{"compound": "La₄In₃Sn", "space_group": "Pmm2", "method": "r2SCAN", "La 5d orbital occupancy per atom": 2.0, "band center ε_5d − EF of occupied La states [eV]": -1.34, "La 4f orbital occupancy per atom": 0.1, "band center ε_4f − EF of occupied La states [eV]": -0.96, "In 5s orbital occupancy per atom": 1.1, "band center ε_5s − EF of occupied In states [eV]": -5.18}
{"compound": "MgZnIn", "space_group": "P6₃/mmc", "method": "r2SCAN", "reflectance at 450 nm [%]": 85, "reflectance at 550 nm [%]": 83, "reflectance at 633 nm [%]": 85, "reflectance at 650 nm [%]": 85}
{"compound": "Sr₂Sn₃O₈", "space_group": "P6₃mc", "method": "r2SCAN", "principal EFG component Vzz at the Sn site [×10²¹ V/m²]": 14.6, "(Vxx − Vyy)/Vzz at the Sn site": 0.17}
{"compound": "C₉H₁₃NO₆", "space_group": "P2₁", "method": "r²SCAN+rVV10", "principal EFG component Vzz at the N site [×10²¹ V/m²]": -9.72, "(Vxx − Vyy)/Vzz at the N site": 0.07, "magnitude of e²qQ/h at the N site [MHz]": 4.80, "max. NQR freq. (N) [MHz]": 3.69}
{"compound": "TaMo6", "space_group": "C2/m", "method": "r2SCAN", "ε2 at 3 eV excluding the intraband (Drude) term": 24, "ε2 at 5 eV excluding the intraband (Drude) term": 20}
{"compound": "NiAl", "space_group": "R3̄", "method": "r2SCAN", "Ni 3d partial density of states at the Fermi level per eV per Ni atom": 0.31, "Al 3p partial density of states at the Fermi level per eV per Al atom": 0.18}
{"compound": "Ag₂SbPS₄", "space_group": "Cm", "method": "r2SCAN", "V/N [A^3/atom]": 23.3}
{"compound": "CsK₂Mo₃F₁₂", "space_group": "R3̄m", "method": "r²SCAN+U", "energy above hull (E_hull) [meV/atom]": 43, "density ρ [g/cc]": 3.57}
{"compound": "Ba₂PtAgN", "space_group": "P4/mmm", "method": "r²SCAN+rVV10", "average Ba Bader charge [e]": 1.24, "average Pt Bader charge [e]": -0.33, "average Ag Bader charge [e]": -0.92, "average N Bader charge [e]": -1.24}
{"compound": "BaHgOsO₆", "space_group": "C2", "method": "r2SCAN", "effective mass of holes at 2° to the a-axis [m_e]": 2.6, "m*h,b [m_e]": 6.8, "mh* (2° from c*) [m_e]": 43}
{"compound": "Mg₄Pd₃Pt", "space_group": "R3̄m", "method": "r2SCAN", "hyperbolic bandwidth [eV]": 0.00, "interband ε2 averaged over 800–2500 nm": 25}
{"compound": "YFe2O4", "space_group": "C2/m", "method": "r²SCAN+U", "Y 4d orbital occupancy per atom": 1.2, "band center ε_4d − EF of occupied Y states [eV]": -4.98, "Fe 3d orbital occupancy per atom": 5.9, "band center ε_3d − EF of occupied Fe states [eV]": -5.96, "O 2p orbital occupancy per atom": 5.1, "band center ε_2p − EF of occupied O states [eV]": -4.65}